Calculated properties

With PET-OMat-S (machine-learned potential), we obtain for ordered Al₀.₆₂₅In₀.₃₇₅Se [#8] (remark: doubtful: it includes the strain energy of another functional's geometry) a ΔE_mix vs. P63/mmc InSe and P63/mmc AlSe of -4.673 meV/atom.